Within DFT-PBEsol, the (11-20) surface of YGa3Al2 (space group P-3m1) (6.8 Å film) (remark: doubtful) is found to have a density of states within about 0.2 eV of the Fermi energy of 0.472 states/eV per atom.

Within DFT (r2SCAN), an Al atom occupying a Ga lattice site in tetragonal Zr2PdNiCu2Ga2 (space group P-4m2, #115) (1 in 8) is found to have a substitution energy E_sub of -0.29 eV.